Computed values

When Pt migration by the interstitial mechanism in Ni2Si (Pnma) (axes b < a < c) is calculated with PBEsol on r²SCAN geometries (remark: not checked against measurements; the whole cell distorts, so it may depend on the cell's size), the migration barrier E$_m$ (∥ [010]) is 1.41 eV, the activation energy for migration within the (100) plane is 1.41 eV, the migration barrier in all three dimensions is 1.58 eV and the highest saddle-point energy along the Pt diffusion path relative to bulk Pt is 4.61 eV.
When the etch step (*O)3Si(NH2) + HF(g) + H2O(g) → (*O)3SiF + H2O(g) + NH3(g) (HF replacing NH2, with H2O as the proton's relay) on α-cristobalite SiO2(101) with 4.9 single silanols per nm² (1.63 nm² cell) is calculated with r²SCAN+rVV10 (remark: a proton is already shared or passed in the adsorbed state; other bonds change too), the ZPE correction to E$_a$ (adsorbed state → TS) is 0.04 eV and the zero-point contribution to the pre-reaction co-adsorption energy of the two molecules is 0.17 eV.
We ran RPBE on Sn diffusion along the coincidence interface of Rh(111) with Ti-terminated TiN(111) (matched at 16:13 surface cells, rotated by 13.9°, TiN strained by -0.4% and -0.4%) (remark: the same calculation in r2SCAN missed its lab check; an idealized interface; metastable, as the host can rebuild around the defect) and found that its ΔE$_{seg}$ (reference: most stable solute site in bulk Rh, negative = segregation favored) is -0.22 eV.
When a C atom (bonded to 2 H, N and C; C-N 1.46 Å, C-C 1.53 Å; one of 5 alike) of intact adsorbed Hf(NEt2)4 on (2×2)-O/Ru(0001) (0.25 ML, hcp hollow) (surface coverage 0.57 nm⁻²) is calculated with r²SCAN ΔSCF on r²SCAN+rVV10 geometries (remark: not checked against measurements), the initial-state part of the C 1s shift (relative to C bonded to 2 H, N and C in gaseous Hf(NEt2)4, a mean over 8 such atoms, after adding the adsorbate-free surface's work function) is 1.21 eV.
When Rh(hfac)(CO)2 adsorbed on Rh(111) precovered with 11.4 Al per nm² (1.57 nm² cell, hfac: hexafluoroacetylacetonate) is calculated with r²SCAN+rVV10//rev-vdW-DF2 (remark: the same calculation in rev-vdW-DF2 missed its lab check on clean surfaces; the surface itself rearranges; it may split as it lands; the layer has a lower arrangement that the search missed; the search may have missed a lower arrangement of the layer; the slab's lower magnetic state isn't used), the adsorbate binding energy (negative = attractive) is -6.06 eV.
When the gas-phase formation of WO(SiCl$_3$)Cl$_3$ and SiCl$_4$ from WOCl$_4$ and Si$_2$Cl$_6$ by silylation is calculated with CCSD(T)//ωB97X-D3(BJ) (remark: not checked against measurements), the heat of reaction ΔH at 298 K is -21.7 kJ mol⁻¹.
When a Si DB (Si_3 back-bonded) near SiO$_2$/Si$_{0.75}$Ge$_{0.25}$(001), with Si$_{0.75}$Ge$_{0.25}$ strained to Si (0.8 Å into the Si0.75Ge0.25 from interface 2, total charge 0, reaction: Si-H + NH3 → Si-NH2 + H2) is calculated with r²SCAN + harmonic transition-state theory (remark: one path at one site in one model; only H's modes are counted; no tunnelling; not checked against measurements), the factor by which the forward reaction is faster with hydrogen than with deuterium at 125 °C is 5.0, the factor by which the forward reaction is faster with hydrogen than with deuterium at 400 °C is 2.8, the reverse H/D kinetic isotope effect at 125 °C is 2.4 and the reverse H/D kinetic isotope effect at 400 °C is 2.1.
We ran DD-r²SCAN on a carbon–germanium defect pair (C$_\text{Si}$–Ge$_\text{Si}$) in β-Si$_3$N$_4$ (most stable configuration of each charge state) (remark: not checked against measurements) and found that its lowest principal value of the force dipole tensor at defect charge q = 0 (positive when it dilates the crystal) is -12.9 eV, its intermediate eigenvalue of the elastic dipole tensor in charge state 0 (positive for lattice expansion) is -12.5 eV and its largest principal value of the elastic dipole tensor in charge state 0 (positive for lattice expansion) is -10.6 eV.
When a freestanding 3.09-nm-thick (010)-oriented thin film of titanium silicide TiSi$_2$ (Fddd) (a shortest and c longest, 45-atomic-layer slab, Si termination on both sides, each cut 0.72 Å above the next Ti plane, 300 K, current ∥ [100], atomic-sphere projection) is calculated with r2SCAN meta-GGA, the relative contribution of atomic layer 13 from the top (silicon) to the ballistic conductance is 0.5 %, the relative contribution of atomic layer 14 from the top (titanium) to the ballistic conductance is 4.9 %, the relative contribution of atomic layer 15 from the top (silicon) to the ballistic conductance is 0.6 %, the relative contribution of atomic layer 16 from the top (silicon) to the ballistic conductance is 0.6 %, the relative contribution of atomic layer 17 from the top (titanium) to the ballistic conductance is 5.2 % and the relative contribution of atomic layer 18 from the top (silicon) to the ballistic conductance is 0.5 %.
When an unsupported (001) nanosheet comprising 6 cationic layers of orthorhombic Pca21-ZrO$_2$ (polar c axis, 1×2 cell, 2 OH⁻ on the P+ face and 2 H⁺ on the P− face, 1 Mg_Zr + 1 V_O per 53 Å² cell, Mg in the outermost cation layer of the P− face) is calculated with r²SCAN on r²SCAN+rVV10 geometries (remark: the same calculation in r2SCAN+rVV10 missed its lab check; the doped film is only metastable with the dopants in the middle; includes a rearrangement of a face with the dopants in the middle), the Mg dopant segregation energy from the center of the film (negative favors segregation) is -0.645 eV per Mg.
When an O atom (neighbours In at 2.09 Å (which has 5 O), In at 2.11 Å (6 O), In at 2.15 Å (6 O)) in amorphous In-Zn oxide (In:Zn = 5:1) (defect-free, quenched sample 4, 1 eV broadening, energy scale calibrated to ZnO's measured peak) is calculated with r²SCAN with half a core hole (remark: such values missed their lab check; a learned potential made the glass), the oxygen K-edge XAS onset (0.25 Mb cross-section threshold) is 530.63 eV, the centre of gravity of the oxygen K-edge X-ray absorption spectrum over 528–548 eV is 538.32 eV, the location of the 1st of 2 maxima in the O K-edge absorption cross-section is 533.5 eV and the hν at the 2nd of 2 O K-edge absorption maxima is 539.7 eV.
We ran r2SCAN meta-GGA on an O atom (neighbours In at 2.05 Å (which has 5 O), In at 2.05 Å (4 O), In at 2.19 Å (6 O); 3.08 Å from the defect) at an O vacancy with one H 2.4 Å away (charge 0; as H on metal; the missing O was bonded to 2 In and 1 Zn; the metals nearest to the vacant site are In at 1.9 Å, In at 2.3 Å, Zn at 2.4 Å, In at 3.2 Å and Zn at 3.3 Å) in amorphous InGaZnO4 of low density (5.53 g/cm³) (remark: not checked against measurements; a learned potential made the glass; this form is never the stable one in HSE06) and found that its isotropic ¹⁷O hyperfine constant a$_{iso}$ is -34.9 MHz, its principal ¹⁷O hyperfine coupling constant of smallest magnitude is -18.5 MHz, its principal ¹⁷O hyperfine coupling constant of intermediate magnitude is -19.6 MHz and its largest-magnitude ¹⁷O A-tensor principal component is -66.6 MHz.
When a Zn atom (bonded to 4 O; 3.53 Å from the defect) at an O vacancy holding one H (charge -1; as H on metal; the missing O was bonded to 4 Zn; nearest metals Zn at 1.8 Å, Zn at 1.8 Å, Zn at 2.0 Å, Zn at 2.2 Å and Ga at 3.1 Å) in amorphous GaZnO_x (Ga/Zn = 1/2) is calculated with r2SCAN meta-GGA (remark: not checked against measurements; a learned potential made the glass; it may ionize in a larger cell; metals trap two of the electrons, and in HSE06 such forms are almost never as stable as charge +1; without the cell's charged background, about 0.2 eV higher per unit of positive charge; with the core hole its sign may differ), the initial-state Zn 1s binding energy relative to the average for zinc in the defect-free film is -0.26 eV and the Zn 1s binding energy shift without final-state effects, relative to the same atom in the absence of the defect is -0.06 eV.
When O vacancy with 2 added H atoms near the amorphous HfO$_2$/amorphous SiO$_2$ interface (a-SiO$_2$ side of interface 1, d = 1.5 Å) is calculated with HSE06 hybrid DFT (remark: one site in one model; this method missed its lab check), the isotropic part of the 177Hf hyperfine tensor at the atom with the largest spin, charge state +1 is 250.8 MHz.
We ran TASK on r²SCAN geometries on Mg-doped cubic BN (F-43m) with 6.25% of the B sites substituted (5.3×10²¹ cm⁻³) (periodic charge-neutral doping, pristine r2SCAN lattice constants, SOC not included) (remark: not checked against measurements) and found that its Fermi level depth below the valence band maximum (undoped host, rigid-band approximation, same hole concentration) is 0.521 eV and its Fermi-level DOS of the undoped crystal in the rigid-band approximation (RBA) at the same hole density p is 1.6e+22 per eV per cm³.
When solute Si atoms in vanadium nitride V$_2$N (P$\bar{3}$1m) (rich limits from the elemental reference phases or the onset of spontaneous vacancy formation, neglecting secondary compound phases) is calculated with optB86b-vdW on r²SCAN geometries (remark: not checked against measurements), the equilibrium activation energy for diffusion by the interstitial mechanism, relative to its most stable site (V-rich limit) is 3.54 eV and the equilibrium activation energy for diffusion by the interstitial mechanism, relative to its most stable site (N-rich limit) is 5.02 eV.
We ran DD-r²SCAN on an iron–hydrogen defect pair (Fe$_\text{Ga}$–H$_\text{i}$) in beta-Ga$_2$O$_3$ (at the Ga site with 6 O neighbors (average distance 2.00 Å), spin moment 5 μB in the +1 charge state and 4 μB in the 0 charge state, with the +1 charge state in a metastable structure) and found that its generalized coordinate change ΔQ, charge states +1/0 is 1.86 amu^½ Å and its ΔR$_{max}$ between charge states +1 and 0 is 0.44 Å.
When SiH$_2$(GeH$_3$)–OH + H$_3$O⁺(aq) (Si–O acid hydrolysis, SiGe cluster model) (3 additional explicit water molecules, 1 M etchant, associative mechanism) is calculated with DLPNO-CCSD(T)/CBS//B3LYP-D4 plus ωB97M-V/SMD solvation (remark: this method missed its lab check; probably too high, as the hydronium must stay beside the bond), the ΔG of the reactant complex vs. separated reactants (25 °C) is 32.3 kJ mol⁻¹, the ΔG(separated reactants → intermediate adduct) at 25 °C is 52.6 kJ mol⁻¹ and the ΔG(separated reactants → product complex) at 25 °C is 30.9 kJ mol⁻¹.
We ran PBE0-D3(BJ)//ωB97X-D3(BJ) on the gas-phase dissociative ionization e⁻ + Al(OH)(Me-amd)2 → Al(Me-amd)2 + OH⁺ + 2 e⁻ (Me-amd: N,N'-dimethylacetamidinato) (remark: not checked against measurements) and found that its thermochemical onset at 0 K is 18.37 eV.
We ran harmonic transition-state theory on optB88-vdW//rev-vdW-DF2 on *CH$_2$CN → *CHCN + *H on the Al/Ru-terminated RuAl(110) facet (remark: the same calculation in rev-vdW-DF2 missed its lab check on barriers) and found that its log10 k$_{fwd}$ (s⁻¹) at 200 °C is 4.5, its log10 k$_{fwd}$ (s⁻¹) at 300 °C is 6.0, its log10 k$_{fwd}$ (s⁻¹) at 400 °C is 7.1 and its base-10 logarithm of the per-site reverse rate constant in s⁻¹ at 300 °C and unit coverages is 7.3.
When Mn-substituted SiGe (F-43m, 3.12% Mn occupancy on the Ge site, 7.3×10²⁰ cm⁻³) (non-SOC calculation, ordered alloy host at its undoped r2SCAN lattice constants, periodic neutral impurity array) is calculated with LAK on r²SCAN geometries (remark: not checked against measurements; its carriers are neither clearly free nor bound; the valence band edge is ill-defined), the calculated mean position of the second-lowest majority-spin-channel impurity band within the gap with respect to the valence-band top is 0.39 eV, the calculated second-lowest majority-spin in-gap impurity band bottom above the VBM is 0.18 eV, the calculated upper edge of the second-lowest majority-channel impurity band within the gap, above the valence-band edge is 0.65 eV, the fractional occupancy of the second-lowest impurity band in the band gap, majority spin is 5 %, the fraction of the second-lowest majority-spin impurity band in the gap localized on Mn is 26 % and the projection of the second-lowest majority-spin in-gap impurity band onto the atoms adjacent to Mn is 23 %.
We ran r²SCAN+rVV10 on a single adatom of Co on the Ir(111) substrate capped with one pseudomorphic Rh layer (remark: this method missed its lab check on metal adatoms; the added element's arrangement is assumed) and found that its E$_{ads}$ (vs. isolated atom, negative = bound) is -3.849 eV.
We ran transition-state theory on RPBE with r²SCAN+rVV10's prefactor on a single Co adatom on the adsorbate-free W-terminated WC(0001) face (remark: the same calculation in r2SCAN+rVV10 missed its lab check on barriers) and found that its per-path rate constant for hopping in the lowest-barrier direction at 25 °C is 470000 s⁻¹, its per-path rate constant for hopping in the lowest-barrier direction at 100 °C is 1.1e+07 s⁻¹, its per-path rate constant for hopping in the lowest-barrier direction at 250 °C is 4.2e+08 s⁻¹ and its per-path rate constant for hopping in the lowest-barrier direction at 400 °C is 3.1e+09 s⁻¹.
When Li_i at the interstitial-type Frank partial in Si (Fd$\bar{3}$m) (Burgers vector 1/3⟨111⟩, line along ⟨110⟩, fault plane (111), core structure: 5/7 ring, with every atom fourfold, one defect per 15.4 Å of line) is calculated with r2SCAN meta-GGA (remark: this method missed its lab check), the defect–dislocation interaction energy at defect charge q = +1, with attraction counted as positive is 0.30 eV.
We ran RPBE ΔSCF on r²SCAN+rVV10 geometries on a surface Cu atom (bonded to 9 Cu, and to N of the adsorbate; level with the adsorbate-free surface's top heavy atom) beside intact adsorbed Co(CO)3(NO) on bare Cu(111) (coverage 1.14 per nm²) (remark: its lab check passed, but had no case like this) and found that its Cu 2p3/2 BE (vs. E$_F$, one-point calibration to experiment) is 932.68 eV and its Cu 2p3/2 core-level shift with respect to the substrate line is -0.13 eV.
We ran RPBE on r²SCAN geometries on Rh migration by the interstitial mechanism in Hf (P63/mmc) (remark: not checked against measurements) and found that its highest saddle-point energy along the Rh diffusion path relative to bulk Rh is 1.28 eV.
We ran r²SCAN+rVV10 on the band of the torsion of CH3 bonded to N (3 modes per cell) at the reacting site after the step Hf(NMe2)4 → Hf(NMe2)3* + NMe2* on clean (111) surface of aluminum (simulation cell of 1.1 nm²) (remark: such values missed their lab check in r2SCAN+rVV10; the product may have lower forms) and found that its harmonic band position averaged over modes with intensities as weights is 338 cm-1 and its ω$_{harm}$ (D in place of H) is 286 cm-1.
When an O atom (bonded to 2 In and 1 Ga; 2.60 Å from the defect) at an O vacancy with one H 3.0 Å away (charge +1; as H on metal; the missing O was bonded to 2 In and 2 Ga; the metals nearest to the vacant site are In at 2.2 Å, Ga at 2.4 Å, Ga at 2.4 Å, In at 2.8 Å and Ga at 3.4 Å) in amorphous InGaO_x (In/Ga = 1/1) is calculated with r2SCAN meta-GGA (remark: not checked against measurements; a learned potential made the glass; without the cell's charged background, about 0.2 eV higher per unit of positive charge; with the core hole its sign may differ), the initial-state O 1s binding energy relative to the average for oxygen in the defect-free film is -0.29 eV and the O 1s binding energy shift without final-state effects, relative to the same atom in the absence of the defect is -0.14 eV.
We ran r²SCAN+rVV10//rev-vdW-DF2 on the reaction SiCH3* → CH3* + Si* on Si-terminated IrSi(011) (axes b < a < c) precovered with 12.7 Si per nm² (A = 1.57 nm²) (remark: the same calculation in rev-vdW-DF2 missed its lab check on clean surfaces' barriers; the surface itself rearranges) and found that its activation energy from the adsorbed reactant is 1.90 eV and its reverse activation energy relative to the separately adsorbed products is 2.12 eV.
When a chromium atom occupying a titanium lattice site (Cr$_\text{Ti}$) in anatase (TiO$_2$) (charge +1, spin 1/2, about Cs symmetry, nucleus: O with 3 Ti at 1.92 to 2.00 Å, 4.1 Å from the atom with the most spin, mean of 2 alike) is calculated with HSE06 hybrid DFT, the ¹⁷O principal hyperfine coupling constant (smallest in magnitude) is 0.17 MHz, the ¹⁷O principal hyperfine coupling constant (middle by magnitude) is 0.23 MHz, the principal component of A(¹⁷O) with the largest absolute value is 1.61 MHz and the A$_{iso}$^core(¹⁷O) is -0.51 MHz.
When a gallium–nitrogen defect pair (Ga$_\text{In}$–N$_\text{O}$) in cubic In$_2$O$_3$ (charge 0, spin 1/2, on the In site with 6 O at a mean 2.19 Å, about C1 symmetry, nucleus: In with 5 O at 2.15 to 2.23 Å and 1 N at 2.18 Å, 2.18 Å from the atom with the most spin) is calculated with DD-PBE0 on HSE06 geometries (remark: the isotropic part lacks core polarization), the isotropic part of the ¹¹⁵In hyperfine interaction is -182 MHz and the anisotropic ¹¹⁵In hyperfine interaction constant b (A∥ = a + 2b) is -2.14 MHz.
When a Ga atom (bonded to 4 O; 3.04 Å from the defect) at interstitial H (charge -1; as a hydroxyl; nearest metals Ga at 2.4 Å, Ga at 2.5 Å, Ga at 2.6 Å, Ga at 3.0 Å and In at 3.1 Å) in amorphous In-Ga-Zn oxide (In:Ga:Zn = 1:4:1) is calculated with HSE06 on r²SCAN geometries (remark: such values missed their lab check; a learned potential made the glass; metals trap two of the electrons, and in HSE06 such forms are almost never as stable as charge +1), the ⁷¹Ga quadrupolar coupling constant C_Q is -33.0 MHz.